DFT results

## atomic F adsorbed on GaN(0001), with three F for every four top Ga atoms, 0.95 adsorbates per nm²
rev-vdW-DF2//r2SCAN+rVV10 results
remark: not checked against measurements; a self-trapped state could be lower; the gap nearly closes, so it's sensitive to the cell and method; the slab has an unscreened polarization field; a bond of the surface opens
adsorption energy (negative if bound): -3.09 eV
adsorption energy (against half a free F2 molecule): -1.91 eV

## the gas-phase dissociation GeMe(OMe)2 → Ge(OMe)2 + CH3
B2GP-PLYP-D3(BJ)//ωB97X-D3(BJ) results
remark: not checked against measurements
bond dissociation energy at 0 K: 0.92 eV

## gaseous BI, name: boron monoiodide
ωB97M-V without VV10//ωB97X-D3(BJ) results
remark: not checked against measurements
mean static electronic polarizability: 8.13 Å³

## an interstitial O2 molecule in amorphous InGaZnO4 of low density (5.24 g/cm³), at a site beside a void where it rests at charge 0 as a triplet O2 molecule, with O bonded to no metal, and O bonded to no metal, Fermi level at the conduction band minimum, against O2 gas
DD-PBE0 results
remark: a learned potential made the glass; not checked against measurements, and a related check on crystals missed; without dispersion; one site in one model
formation energy (charge 0): 0.06 eV